Simulation summary

CeMnInCl6 (space group P4_2nm) was studied in a test of r2SCAN+U's magnetic order (no splitting calculated) (remark: not an altermagnet), where its HSE06 mean altermagnetic band splitting equals 0.000 eV. Within r2SCAN, GdIrO3 (space group R-3) is found to have a theoretical band gap E_g of 1.92 eV. Within r2SCAN, Sr3Ni8B8 (space group P-1) is found to have a magnetic moment per atom of 0.00 Bohr magnetons per atom. The (001) surface of RbCuMnSe2 (space group I-4m2) was studied in r2SCAN, where its specific surface energy equals 0.31 J m⁻². Within r2SCAN+DMFT at 600 K with a fixed double counting, paramagnetic, LiZr8CoPd8Pb8 (space group P-42m) (double counting: fixed, bands: r2scan, kelvin: 600) is found to have an energy gap from paramagnetic DMFT of 0.0 eV, a maximum persistent local moment μ_loc (one Cartesian component, paramagnetic DMFT) of 0.98 μ_B and a maximum instantaneous local moment along a single axis (DMFT) of 1.52 μ_B. In4As2S3 (space group P1) was studied in r2SCAN+rVV10, where its magnetic moment per atom equals 0.00 Bohr magnetons per atom. Within r2SCAN+rVV10, Ti2WO7 (space group P2_1) is found to have a ΔE_f of -2.92 eV per atom. Within r2SCAN+rVV10, K2AuBi (space group Cmcm) is found to have a V/N of 34.2 Å3/atom.